DFT results

## LiNbO2 [P63/mmc], neutral O vacancy, 32-atom cell
LDA results
calculated largest gap near EF: 1.158 eV
calculated highest occupied to lowest unoccupied eigenvalue gap: 1.158 eV

## tetragonal FePt₂Hg intermetallic [P4/mmm], (110) face, 6.1 Å slab
PBE results
magnetization M: 0.95 μB per atom

## matlockite-type SrFBr, (100) face, 6.3 Å slab
revPBE results
remark: doubtful: it includes the strain energy of another functional's geometry
surface energy σ: 0.31 J m-2

## alpha-magnesium hydride [P4₂/mnm], (001) face, 6.0 Å slab
PBE+D3 results
E_vac − E_VBM: 5.46 eV

## Pd2Si [P-62m], (10-10) surface, 5.6 Å film
PBE results
work function: 4.58 eV
lab value: Pd2Si (P-62m): work function 5.1 eV (approximate mid-value of reported values)

## CoNiSi4 [R-3m], (10-10) surface, 5.4 Å film
LDA results
electronic density of states near the Fermi level (within about 0.2 eV): 0.465 states/eV per atom

## tetragonal Cu₂GeSe₄ [I-42m], (101) face, 9.5 Å slab
PBEsol results
electronic density of states near the Fermi level (within about 0.2 eV): 0.634 states/eV per atom

## CaC2-type lanthanum dicarbide, (001) face, 13.1 Å slab
PBE+rVV10L results
remark: doubtful: it includes the strain energy of another functional's geometry
surface energy σ: 0.96 J m-2

## Li2Zn [Cm], neutral Li vacancy (site 2 of 2), 27-atom cell, Zn-rich
PBE results
formation energy: 0.55 eV

## Al3GaAs4 [Pm-3m]
PET-OMAD-S (machine-learned potential) results
atomic volume: 18.2 Å3/atom

## Sn₂Zr₂Se₅S₃, sheet
PBEsol results
work function: 6.06 eV

## tetragonal SrHfO3 [I4/mcm], (100) surface, 5.8 Å film
PBE results
E_vac − E_VBM: 5.30 eV

## monoclinic WNbS₂Se₂ [Cm], sheet, thickness 1 layer
r2SCAN+D3(BJ)-ATM results
remark: doubtful
work function: 5.93 eV

## monoclinic GeSn₂N₄ [P2₁/m]
PBEsol results
CBM effective mass: 0.13 m_e

## tungsten molybdenum silicide (WMoSi₄), (100) film, film thickness ca. 8 Å, Miller indices {001} in the underlying tetragonal lattice, Ge substitution at the outermost Si positions
WC results
work function: 4.33 eV

## monoclinic magnesium zinc oxide (Mg₃Zn₅O₈) [Cm]
AM05 results
calculated largest gap near EF: 1.618 eV
calculated highest occupied to lowest unoccupied eigenvalue gap: 1.618 eV

## orthorhombic tin germanide (SnGe) [Pmm2]
PBEsol results
electronic density of states near the Fermi level (within about 0.2 eV): 0.089 states/eV per atom

## Mn2P [P-62m], (10-10) surface, 20.8 Å film
r²SCAN results
remark: doubtful: it includes the strain energy of another functional's geometry
surface energy σ: 1.80 J m-2

## ZnS2 [Pa-3]
PBEsol results
atomic volume: 17.1 Å3/atom

## trigonal magnesium cadmium zinc oxide (MgCd₂Zn₃O₆) [P3m1], neutral Zn-site vacancy (site 3 of 3), 36 atoms per supercell
PBE results
remark: doubtful: the moment doesn't fit the electron count, so bands are partly filled on this k-mesh
cell spin magnetic moment: 1.1 Bohr magnetons
largest on-site spin moment: 0.277 Bohr magnetons

## R8 germanium [R-3], Ga on a lattice site (site 1 of 2), 1 out of 32
PET-OMat-S (machine-learned potential) results
energy of substitution: -0.08 eV

## CsI [Fm-3m]
PBEsol results
calculated band gap: 3.91 eV
lab value: CsI (B2 (CsCl type), Pm-3m): band gap 6.4 eV (at zero pressure)

## YAl3O6 [R3], Ge substituting for Al (site 1 of 3), 16.7% Ge
r²SCAN results
cell spin magnetic moment: 0.998 Bohr magnetons
largest on-site spin moment: 0.347 Bohr magnetons

## monoclinic Sn₂Sb₂Te₅ [Cm]
PBEsol results
unit cell dimension a: 13.68 angstrom
length of lattice vector b: 6.186 angstrom
c: 9.686 angstrom
density: 6.395 g/cm³
mean NN distance: 2.969 angstrom
β (conventional cell): 134.8 degrees

## AlBN2 [P3m1], (11-20) surface, 7.1 Å film
HSEsol results
E_vac − E_VBM: 5.82 eV

## orthorhombic Ge₅Si [Imm2], (010) face, 18.2 Å film with H-terminated surfaces
PBE0@PBE results
E_vac − E_CBM: 3.07 eV

## hexagonal diamond tin, (10-10) face, 11.9 Å film with H-terminated surfaces
PBEsol results
surface energy referenced to the bulk and molecular H₂: 0.411 J m-2

## orthorhombic Pt₄NiPdFeMn [Amm2]
PBE results
magnetization M: 1.17 μB per atom

## NiSi2 [Fm-3m]
rSCAN results
electronic density of states near the Fermi level (within about 0.4 eV): 0.273 states/eV per atom

## hafnium tin sulfide (Hf₂SnS₆), sheet
PBE results
CBM effective mass: 0.45 m_e

## Hg3Zn3STe5 [P3m1]
LDA results
remark: doubtful: it includes the strain energy of another functional's geometry
ΔEf: -0.25 eV per atom

## monoclinic indium gallium aluminum oxide (InGaAl₂O₆) [Cm], Si at the In position, 1 out of 4
PET-OMat-S (machine-learned potential) results
energy of substitution: -2.02 eV